Computed values

- monoclinic hafnium oxide [P2_1/c], nearest-neighbor Sr_Hf–S_O pair, charge -1, spin 1/2, on the O site with 3 Hf at a mean 2.08 Å, about C1 symmetry, nucleus: O with 3 Hf at 2.07 to 2.20 Å and 1 Sr at 2.42 Å, 3.02 Å from the atom with the most spin: HSE06 hybrid DFT (remark: this charge is never the stable one) isotropic ¹⁷O hyperfine coupling a -8.83 MHz, axial ¹⁷O hyperfine coupling b (A∥ = a + 2b) -4.03 MHz, quadrupole coupling eQVzz/h of ¹⁷O 0.95 MHz, field-gradient asymmetry η 0.15, net spin on the atom (in its Voronoi cell) 0.028 electrons, net s spin on the atom (in its PAW sphere) 0.001 electrons
- corundum (alumina), nearest-neighbor La_Al–C_O pair, charge -1, spin 1/2, about C1 symmetry, nucleus: O with 4 Al at 1.85 to 1.95 Å, 2.67 Å from the atom with the most spin: r2SCAN on HSE06 geometries (remark: in a test radical the isotropic part was over 25% off the all-electron value) isotropic ¹⁷O hyperfine coupling a -21.5 MHz, axial ¹⁷O hyperfine coupling b (A∥ = a + 2b) -3.82 MHz
- MgO [Fm-3m], Al on Mg's site next to a vacancy of Mg, charge 0, spin 1/2, about Cs symmetry, nucleus: O with 5 Mg at 2.00 to 2.07 Å, 3.05 Å from the atom with the most spin, mean of 2 alike: r2SCAN on HSE06 geometries (remark: HSE06, which gave the structure, may spread the hole too far; its structure isn't quite that of the measured centre; in a test radical the isotropic part was over 25% off the all-electron value) isotropic ¹⁷O hyperfine coupling a -7.52 MHz, axial ¹⁷O hyperfine coupling b (A∥ = a + 2b) -10.3 MHz
- HZO [Pc], nearest-neighbor H_i–Ti_Hf pair, polar orthorhombic phase, Hf and Zr in alternate (001) planes, charge -3, spin 1, about C1 symmetry, nucleus: O with 2 Zr at 2.12 to 2.19 Å, 1 Ti at 2.18 Å and 1 Hf at 2.19 Å, 2.18 Å from the atom with the most spin: r2SCAN on HSE06 geometries (remark: in a test radical the isotropic part was over 25% off the all-electron value) isotropic ¹⁷O hyperfine coupling a 0.71 MHz, axial ¹⁷O hyperfine coupling b (A∥ = a + 2b) 0.57 MHz
- monoclinic zirconia [P2_1/c], Ni_Zr center, charge -1, spin 1/2, about C1 symmetry, nucleus: O with 3 Zr at 2.10 to 2.21 Å and 1 Ni at 2.17 Å, 2.17 Å from the atom with the most spin: r2SCAN on HSE06 geometries (remark: in a test radical the isotropic part was over 25% off the all-electron value) isotropic ¹⁷O hyperfine coupling a -50.0 MHz, axial ¹⁷O hyperfine coupling b (A∥ = a + 2b) -11.4 MHz
- monoclinic gallium oxide, nearest-neighbor S_O–Li_Ga pair, charge -1, spin 1/2, on the Ga site with 4 O at a mean 1.84 Å and the O site with 3 Ga at a mean 1.91 Å, about Cs symmetry, nucleus: O with 3 Ga at 1.83 to 1.95 Å, 2.96 Å from the atom with the most spin, mean of 2 alike: r2SCAN on HSE06 geometries (remark: this charge is never the stable one; in a test radical the isotropic part was over 25% off the all-electron value) isotropic ¹⁷O hyperfine coupling a -9.10 MHz, axial ¹⁷O hyperfine coupling b (A∥ = a + 2b) -4.66 MHz
- rutile GeO2 [P42/mnm], vanadium (V, which isn't a vacancy) on Ge's site, charge 0, spin 1/2, about D2h symmetry, nucleus: O with 3 Ge at 1.88 to 1.91 Å, 3.34 Å from the atom with the most spin, mean of 4 alike: DD-PBE0 on HSE06 geometries isotropic ¹⁷O hyperfine coupling a -0.52 MHz, axial ¹⁷O hyperfine coupling b (A∥ = a + 2b) -0.27 MHz, quadrupole coupling eQVzz/h of ¹⁷O 8.00 MHz, net spin on the atom (in its Voronoi cell) 0.001 electrons